Calculated properties

Q: What does r2SCAN+rVV10 give for the etch step *Ti + *OH + HF(g) → *Ti-F + H2O(g) (HF turning OH into H2O; once the site has reacted with 1 HF) on pristine (101) facet of anatase TiO₂ (1.16 nm² supercell) (remark: not checked against measurements)?
A: The pre-reaction adsorption energy, negative for a bound state is -0.84 eV, the energy of reaction between the separated reactants and the separated products is -0.14 eV and the reaction energy to the adsorbed products, referenced to the separated reactants, excluding desorption is -1.01 eV.

Task: estimate the DFT-LDA result for polar orthorhombic (Pca21) Hf0.5Zr0.5O2 with La on 12.5% of the cation sites and compensating vacancies on 3.12% of the O sites (stress-free, one quasi-random Hf14Zr14La4O62 cell) (remark: not checked against measurements).
Answer: polycrystalline bulk modulus in the Hill approximation 208 GPa and VRH shear modulus 85 GPa

Q: What does HSE06 + Boltzmann transport with a constant mean free path give for Ge1 Hf1 Pd1 (P2₁/m) (relaxed using the r2SCAN functional, b the shortest axis and c the longest) (remark: the same calculation in r2SCAN missed its lab check; so anisotropic that a polycrystal's value can lie far from the mean)?
A: The apparent carrier concentration from the magnitude of the mean Hall coefficient at 295 K is 0.563 ×10²² cm⁻³ and the Hall mobility per nm of mean free path at 295 K is 2.03 cm² V⁻¹ s⁻¹.

Task: estimate the optB88-vdW//rev-vdW-DF2 result for scission of chemisorbed Ru(PF₃)₄ into adsorbed Ru(PF₃)₃ and adsorbed PF₃ on CsCl-type RuSi(110) with Ru/Si termination (remark: the same calculation in rev-vdW-DF2 missed its lab check; the saddle has no imaginary mode on a rigid slab).
Answer: activation energy (E_a) relative to the adsorbed reactant state 0.00 eV

Task: estimate the r2SCAN ΔSCF result for a Zn atom (with a share of the trapped electrons; neighbours O at 1.96, 2.01 and 2.12 Å; nearest metal Ga at 2.35 Å; 2.63 Å from the defect) at interstitial H (charge -1; as a hydroxyl; nearest metals Zn at 2.3 Å, Zn at 2.5 Å, Ga at 2.6 Å, Zn at 2.6 Å and Ga at 2.7 Å) in amorphous InGaZnO4 (remark: not checked against measurements; a learned potential made the glass; metals trap two of the electrons, and in HSE06 such forms are almost never as stable as charge +1; without the cell's charged background, about 0.2 eV higher per unit of positive charge).
Answer: XPS chemical shift ΔE_b of the Zn 2p level relative to its mean in the defect-free film -0.07 eV

Task: estimate the PBE0-D3(BJ)//ωB97X-D3(BJ) result for the gas-phase ion-pair formation e⁻ + SiMe2(NC4H8) → SiMe(NC4H8)⁺ + CH3⁻ + e⁻ (ligand: pyrrolidino) (remark: not checked against measurements).
Answer: minimum energy thermochemically required for the reaction at 0 K 9.51 eV

Q: What does r2SCAN+rVV10 give for a 3-atom Sb cluster on Si(111), with one H on each top Si atom (unreacted with the surface) (remark: this method missed its lab check; rests on an intact structure that is metastable against reacting with the surface)?
A: The energy of the heaped or upright form less the flat-lying form is 0.04 eV.

Task: estimate the HSE06 on r2SCAN+rVV10 geometries result for wurtzite-structure Al₀.₇₅Sc₀.₂₅N with 12.5% cation-site occupancy by germanium and 4.17% charge-compensating metal-site vacancies (zero external stress, random alloy modelled by one Al₂₈Sc₁₂Ge₆N₄₈ SQS) (remark: this method missed its lab check).
Answer: calculated bandgap energy (counting any defect levels) 3.7 eV

Q: What does PW6B95-D3(BJ)//ωB97X-D3(BJ) give for the gas-phase reaction SiCl3(CH2CH2CH3) + Si(OH)(NH2)3 → Si(NH2)3(OSiCl2(CH2CH2CH3)) + HCl (second reactant: a molecular model of a silanol on nitride; surface modeled: silicon nitride) (remark: not checked against measurements; part of the path wasn't followed, so the barrier may be higher)?
A: The ΔH‡ (298 K, singlet path, vs. separated reactants) is 35.8 kJ mol⁻¹.

Task: estimate the optB88-vdW on rev-vdW-DF2 geometries result for an ordered monolayer of the carboxylic acid C13H26O2 (R-COOH → RCOO* + ½ H2, R = dodecyl) on bare Mo(110) (3.58 molecules per nm², 1 per cell) (remark: not checked against measurements; a carboxylate has bent over, and binds through its carbon too).
Answer: per-molecule reaction energy ΔE_r (from the uncoated surface and gaseous reactant, ΔE_r < 0 favorable) -3.74 eV

Q: What does r2SCAN ΔSCF on HSE06 geometries give for an O atom (bonded to 1 Si at 1.66 Å and 1 Al at 1.71 Å with an angle of 145°; 1.2 Å into the amorphous Al2SiO5 from the interface at the N face (000-1) of GaN) in a stack of Al2SiO5 on GaN(0001) (remark: atoms' shifts narrowly missed their lab check; one small model of the interface)?
A: The E_B − ⟨E_B⟩ for O 1s (average taken inside the amorphous Al₂SiO₅) is -0.81 eV.

Q: What does harmonic transition-state theory on rev-vdW-DF2 give for the reaction Ti(CH3CH(CH3)O)(NH)* → Ti(NH)* + CH3CH(CH3)O* on N/Ti-terminated TiN(100) (remark: this method missed its lab check on barriers)?
A: The log10 of the forward rate constant in s⁻¹ at 200 °C is -10.1, the log10 of the forward rate constant in s⁻¹ at 300 °C is -6.2, the log10 of the forward rate constant in s⁻¹ at 400 °C is -3.4 and the log₁₀(k_−1/s⁻¹), reverse step, per site with θ = 1 for each reacting adsorbate, T = 300 °C is 6.9.

Q: What does rev-vdW-DF2 give for CH₃OH* → CH₂OH* + H* on Al/Ir-terminated IrAl(110) (remark: not checked against measurements)?
A: The reaction energy at infinite separation of the adsorbed species is -0.30 eV.

Q: What does HSE06 on r2SCAN geometries give for a Ga atom (bonded to 4 O; 3.62 Å from the defect) at interstitial H (charge -1; as a hydroxyl; nearest metals In at 2.4 Å, In at 2.5 Å, In at 2.6 Å, Ga at 2.9 Å and In at 2.9 Å) in non-crystalline In-Ga oxide of metal composition In:Ga = 3:1 (remark: such values missed their lab check; a learned potential made the glass; it may ionize in a larger cell; metals trap two of the electrons, and in HSE06 such forms are almost never as stable as charge +1)?
A: The ⁷¹Ga QCC (C_Q) is 23.8 MHz.

Task: estimate the r2SCAN ΔSCF on r2SCAN+rVV10 geometries result for a C atom (bonded to 2 H, O and C) of intact adsorbed EtOH on dried amorphous SiO2, with strained, exposed Si and 1.4 free OH per nm² (coverage 0.69 per nm²) (remark: its lab check passed, but had no case like this; one small patch, and a learned potential made the glass; the surface is metastable, as it has a lower form).
Answer: C 1s binding energy (referenced to the vacuum level of the adsorbate-free surface, calibrated to one measured line) 293.60 eV

Q: What does RPBE//r2SCAN+rVV10 give for the reaction BuSH → SH* + C4H9* (BuSH = butanethiol) on bare Ta(110) surface (surface cell area 1.23 nm²) (remark: not checked against measurements)?
A: The energy change from isolated reactants to adsorbed products, surface annealed is -2.28 eV.